AgSn2Te3 [Immm], under uniaxial strain of +2% in the [010] direction by hybrid DFT (HSE06) => volume 29.3 Å³/atom
HgBe3S2Te2 [P3m1] by HSEsol => volume 21.1 Å³/atom
MoNb5N6 [P-62m] by DFT (LDA) => volume 10.2 Å³/atom
Ti3CuAl2 [P4/mmm] by optPBE-vdW => volume 15.7 Å³/atom
In5P2Sb3 [I-4m2] by HISS => volume 30.4 Å³/atom
cubic perovskite BaMoO3 by LAK => volume 13.7 Å³/atom
RhIr3 [Cmmm] by PET-MAD-S 1.6 (machine-learned potential) => volume 14.1 Å³/atom
Mo6IrAl [P4/mmm] by PET-MAD-S 1.6 (machine-learned potential) => volume 15.2 Å³/atom
δ-Al3Ni2 [P-3m1], under uniaxial strain of -2% in the [11-20] direction by DFT-PBEsol => volume 13.4 Å³/atom
SrP3 [C2/m] by DFT-PBEsol => volume 21.6 Å³/atom
KBiHf2O6 [P4mm] by SOGGA11 => volume 14.7 Å³/atom
RuPdSi2 [Pmc21] by TM => volume 13.8 Å³/atom